With HSE, we obtain for Ge on Zr's site next to Nb on Zr's site in monoclinic ZrO2 (space group P21/c) (charge -2, spin 1/2, about C1 symmetry, nucleus: Zr with 7 O at 2.05 to 2.28 Å, 3.42 Å from the atom with the most spin) (remark: not checked against measurements) a quadrupole coupling eQVzz/h of ⁹¹Zr of -22.9 MHz and a field-gradient asymmetry η of 0.15.